Q: What does r2SCAN give for monoclinic Sc5HfN5 [No. 12]?
A: The scandium 3d occupation number per atom is 1.6, the occupied Sc 3d band centre relative to E_F is -3.26 eV, the hafnium 5d occupation number per atom is 2.2, the occupied Hf 5d band centre relative to E_F is -4.46 eV, the nitrogen 2p occupation number per atom is 4.2 and the occupied N 2p band centre relative to E_F is -4.38 eV.

Task: estimate the r2SCAN+rVV10 result for orthorhombic TiMoBi [No. 63].
Answer: bismuth 6p occupation number per atom 3.4 and occupied Bi 6p band centre relative to E_F -2.89 eV

Task: estimate the r2SCAN result for monoclinic Mg2Pd8In [No. 12].
Answer: palladium 4d occupation number per atom 9.5, occupied Pd 4d band centre relative to E_F -2.58 eV, indium 5s occupation number per atom 1.1, occupied In 5s band centre relative to E_F -6.25 eV, indium 5p occupation number per atom 2.0 and occupied In 5p band centre relative to E_F -3.62 eV

Task: estimate the r2SCAN result for tetragonal La4CeN5 [No. 79].
Answer: lanthanum 5d occupation number per atom 1.4, occupied La 5d band centre relative to E_F -2.51 eV, lanthanum 4f occupation number per atom 0.2, occupied La 4f band centre relative to E_F -2.22 eV, cerium 5d occupation number per atom 1.6 and occupied Ce 5d band centre relative to E_F -2.71 eV